DFT results

compound & system & theory & remark & isotropic ¹⁴N hfcc [MHz] & dipolar hyperfine coupling T of ¹⁴N (A∥ = A$_{iso}$ + 2T) [MHz] \\
\hline
AlN (aluminium nitride) & Y$_{Al}$-Hf$_{Al}$ pair, charge -1, spin 1, about Cs symmetry, nucleus: N with 3 Al at 1.86 to 1.88 Å, 1 Hf at 2.12 Å and 1 Y at 2.97 Å, 2.12 Å from the atom with the most spin & r2SCAN on HSE06 geometries & in a test radical the isotropic part was over 25% off the all-electron value & 7.24 & -0.91 \\